| Crystal | Space group | System | Theory | Remark | Result |
|---|---|---|---|---|---|
| Si7Ge9 | P3m1 | +2.4% uniaxial strain along [0001], other dimensions held | HISS | - | calculated band gap 0.92 eV |
| SrCa4S5 | C2/m | - | DFT (r2SCAN) | without LO-TO splitting | top optical phonon 282 cm⁻¹ |
| Ga2Al2As3Sb | Fmm2 | - | GFN1-xTB (tight binding) | - | elastic Debye temperature 263.5 K |
| Rb2TeO3 | P321 | - | DFT (r2SCAN) | - | density 4.174 g/cm³; mean distance to the nearest neighbour 2.214 Å; lattice constant a 6.515 Å; lattice constant c 7.501 Å; mean distance from the Rb site to its 6 nearest neighbours 2.982 Å |
| Mg3RhGa2 | Immm | -1% uniaxial strain along [100] | MACE-MPA-0 (machine-learned potential) | doubtful: it relaxed to a cell whose proportions differ from the given one's by over 8% | energy relative to the unstrained cell 0.346 meV/atom; uniaxial stress, positive in tension -0.624 GPa |
| V4AlC2P | P-6m2 | - | DFT (PBEsol) | - | bulk modulus 205 GPa |
| In2Ga3NAs4 | R3m | - | DFT (r2SCAN) | without LO-TO splitting | top optical phonon 580 cm⁻¹ |
| SrCa2As2 | P-3m1 | - | DFT (LDA) | - | hole mass (harmonic mean over directions) 0.506 m_e; shear modulus (Hill average) 22.79 GPa; Young's modulus (Hill average) 58.08 GPa; elastic constant C11 77.85 GPa; elastic constant C12 35.57 GPa |
| HfTi2S2Se4 | P3m1 | - | hybrid DFT (HSE06) | doubtful | calculated band gap 0.21 eV |
| GeCu2O4 | C2/c | - | mBEEF | - | net moment 0.00 μB per atom |
| Rb2P3N3 | Fmmm | - | DFT (LDA) | doubtful: it relaxed to a cell whose proportions differ from the given one's by over 8% | volume 21.7 Å³ per atom |
| PbNb2O6 | C2/m | +3% biaxial strain in the (001) plane, other dimensions held | ωB97X | - | calculated smallest direct gap 9.185 eV |
| Y3AsBi2 | P-3m1 | on the lattice of Y3PBi2 | hybrid DFT (HSE06) | - | calculated band gap 0.00 eV |
| Zn4TaPN6 | Cm | - | MACE-MPA-0 (machine-learned potential) | - | bulk modulus 144 GPa |
| Mg2SSe | R-3m | -1% biaxial strain in the (0001) plane | DFT (PBEsol) | - | volume 18.5 Å³ per atom |
| SrCa2In3Bi6 | C2/m | - | vdW-DF-cx | - | density of states within about 0.4 eV of the Fermi level 0.447 states/eV per atom; energy of mixing from SrInBi2 and CaInBi2 in the P4/mmm structure 0.822 meV/atom |
| Al2PSb | P3m1 | +3% uniaxial strain along [11-20] | GLLB-SC | - | calculated band gap 0.83 eV |
| HfZrSnS6 | R3 | at 0.5 GPa | r2SCAN+D3(BJ) | - | volume 22.5 Å³ per atom |
| Gd3Ag2Al | P4/mmm | - | DFT (PBEsol) | - | density of states within about 0.4 eV of the Fermi level 1.468 states/eV per atom; spin polarisation near the Fermi level -40.50 %; highest zone-centre vibration of the computed cell 242.1 cm⁻¹; largest spin moment on one atom 7.075 μB |
| Ti4NiCu3 | P4mm | - | DFT (PBEsol) | - | lowest optical phonon at the zone centre (negative if imaginary) 53.25 cm⁻¹ |
| KSnFI2 | P21/m | +3% biaxial strain in the (001) plane, other dimensions held | r2SCAN+D3(BJ) | without LO-TO splitting | top optical phonon 414 cm⁻¹ |
| Nb3Ti4Mo | P4/mmm | - | DFT (LDA) | - | density of states within about 0.2 eV of the Fermi level 1.840 states/eV per atom |
| Cs5HBr3F | Cm | - | hybrid DFT (HSE06) | - | calculated band gap 4.08 eV |
| Pt4S3Se5 | P3m1 | +1% biaxial strain in the (0001) plane | rVV10 | - | volume 20.8 Å³ per atom |
| MnFeNi | Imm2 | - | DFT (PBEsol) | doubtful | volume 10.6 Å³ per atom |
| PbSn2ZnS4 | Cm | -1.5% biaxial strain in the (100) plane | DFT (PBEsol) | doubtful | static permittivity 34.6 |
| PtGe2 | Fm-3m | - | hybrid DFT (HSE06) | - | density of states within about 0.2 eV of the Fermi level 0.341 states/eV per atom; mean Fermi velocity 8.792 10⁵ m/s |
| Pt4AlGa3 | Im-3m | - | PET-OMat-S (machine-learned potential) | doubtful: the cell and its end members may not have kept one structure | energy of mixing from PtAl and PtGa in the Pm-3m structure 10.14 meV/atom |
| Sr2GeO4 | Fddd | - | TASK | - | calculated band gap 5.91 eV |
| BaCuAl6 | P4/mmm | - | PET-OMAD-S (machine-learned potential) | - | lowest optical phonon at the zone centre (negative if imaginary) 60.28 cm⁻¹ |
| Mg3Zn4O7 | R3m | +3% biaxial strain in the (0001) plane | DFT (PBEsol) | without LO-TO splitting | top optical phonon 619 cm⁻¹ |
| Ta2CB | P-3m1 | - | DFT (r2SCAN) | - | resistivity from phonons at 300 K (in the basal plane) 68.53 μΩ cm; resistivity from phonons at 300 K (along c) 61.29 μΩ cm; electron-phonon coupling constant λ 1.014; electrons' mean free path at 300 K 2.418 nm |